Calculated properties

Experimentally, MgO (Fm-3m) has a mean surface energy of 1 J/m² (298 K, in vacuum or inert gas).
Q: What does rigid-ion Morse (force field) give for the (10-10) face of wurtzite MgO (space group P6₃mc) (17.2-Å-thick slab)?
A: The specific surface energy is 1.22 J/m^2.

Task: estimate the LDA result for the (11-20) surface of L11 NiCu (space group R-3m) (4.9 Å film) (remark: doubtful: it includes the strain energy of another functional's geometry).
Answer: specific surface energy 2.62 J/m^2

Q: What does PBEsol give for LuSi₂NbO₈ (space group I-4m2)?
A: The lattice parameter along the a axis is 6.592 Å and the unit cell dimension c is 5.927 Å.

Task: estimate the PBE+D3(BJ) result for CuSiO3 (space group Pmma) (remark: not the ground state).
Answer: highest spin magnetic moment among all atomic sites 0.662 μB

Task: estimate the PBEsol result for TiGeO4 (space group Pnc2).
Answer: static dielectric constant κ 25.6

Task: estimate the vdW-DF-cx result for a sheet of ZnGeSb2 (space group P-4m2) (2 layers).
Answer: workfunction 4.38 eV

Task: estimate the PBE result for Pb₂WO₅ (space group C2/m).
Answer: mean interatomic distance between tungsten and its 4 nearest neighbouring atoms 1.802 Å

Q: What does PBEsol give for ordered Al₁.₅In₀.₅PO₅ (space group P1)?
A: The ΔHf is -2.55 eV/atom.